Simulation summary

elementary step SiFI₃* + * → SiI₃* + F* on Mo₅Si₃(110) with Si termination by RPBE//rev-vdW-DF2 (remark: the path may rise further; only an estimate, as no saddle converged; further bonds break past the saddle; the reactant is unbound in this method, so this means little) => reaction barrier measured from the adsorbed reactant 0.06 eV
the product complex of the gas-phase abstraction IrCl3 + SiCl3 → IrCl2 + SiCl4, quartet by ωB97X-D3(BJ) => entropy minus the summed entropies of the isolated reactants, all at 1 bar and 298 K -150.9 J/(mol K), Hirshfeld partial charge summed over the first reactant's atoms -0.11 e, N_α − N_β on the first reactant fragment 3.00
bare monoclinic ZrO2(-111), F atom (bonded to Cl, and to Zr of the surface; one of 2 alike) of intact adsorbed ClF3, coverage 0.75 per nm² by PBEsol ΔSCF on r²SCAN+rVV10 geometries (remark: not checked against measurements; at best metastable, as a reacted form is lower; less sure, as electrons probably drifted into a level that the hole pulls down) => E_B(F 1s) minus E_B of F bonded to Cl in gaseous ClF₃ (F–Cl 1.71 Å) -2.61 eV
Ru(0001) with a (2×2) O adlayer at quarter-monolayer coverage in hcp hollows, band of the antisymmetric C-H stretch of CH3 bonded to N (the 2nd highest in wavenumber of 3 such; 2 modes per cell) at the reacting site after the step Hf(NMe2)4 → Hf(NMe2)3* + NMe2*, 1.0 nm² cell by DFT-PBEsol (remark: such values missed their lab check in r2SCAN+rVV10; the product may have lower forms) => harmonic freq. (intensity-weighted avg.) 2925 cm⁻¹
amorphous InGaZnO₄ with a surface OH density of 6.9 nm⁻², band of the umbrella of CH3 bonded to C (3 modes per cell) at the reacting site before the step O-H* + O-SiH2(NHtBu)* → (O)2SiH2* + tBuNH2 (earlier: SiH2(NHtBu)2 binds at O-H and loses NHtBu as tBuNH2), 1.2 nm² cell by r²SCAN+rVV10 (remark: not checked against measurements; one small patch, and a learned potential made the glass) => out-of-plane IR intensity per cell 12 km/mol
the reaction Pt(CH2CHCH2)2* → Pt(CH2CHCH2)(CH2CHCH)* + H* on Si-terminated PtSi(011) (axes b < a < c) precovered with 3.8 CH2CHCH2 per nm², 1.58 nm² cell by r²SCAN+rVV10//rev-vdW-DF2 (remark: the same calculation in rev-vdW-DF2 missed its lab check on clean surfaces' barriers; the layer rearranges into a higher form than its reference, and a lower one may exist) => reaction barrier measured from the adsorbed reactant 1.85 eV, change in transition-state energy from the clean surface, with both energies relative to the gas 2.68 eV
w-aluminium nitride, defect pair of a Sc-on-Al substitution and a S-on-N substitution (ScAl–SN), charge 0, spin 1/2, about Cs symmetry, nucleus: N with 3 Al at 1.83 to 1.85 Å and 1 Sc at 2.14 Å, 2.14 Å from the atom with the most spin by DFT-HSE06 => nitrogen-14 hyperfine interaction tensor eigenvalue closest to zero 1.16 MHz, principal component of A(¹⁴N) with the second-largest magnitude -2.53 MHz, A(¹⁴N) principal value (largest in magnitude) -2.55 MHz, core contribution to A_iso(¹⁴N) -0.56 MHz
amorphous gallium zinc oxide with an atomic Ga:Zn ratio of 5:1, O atom (of a hydroxyl; neighbours Ga at 2.08 Å (which has 5 O), Ga at 2.10 Å (5 O), Ga at 2.14 Å (5 O); H at 0.970 Å; 0.97 Å from the defect) at interstitial H (charge +1; as a hydroxyl; nearest metals Ga at 2.5 Å, Ga at 2.5 Å, Zn at 2.5 Å, Zn at 2.5 Å and Ga at 2.6 Å), 1 eV broadening, energy scale calibrated to ZnO's measured peak by r²SCAN with a full core hole (remark: such values missed their lab check; a learned potential made the glass; includes a lasting rearrangement of the glass) => leading-edge position of the O K-edge XAS at σ_abs = 0.25 Mb 534.20 eV, O K-edge XAS centroid (528–548 eV) 539.68 eV, location of the 1st of 4 maxima in the O K-edge absorption cross-section 535.9 eV, O K-edge NEXAFS peak energy (2nd peak out of 4) 540.9 eV, hν at O K-edge XAS peak 3 of 4 544.3 eV, O K-edge XAS peak position (4th of 4 peaks) 546.1 eV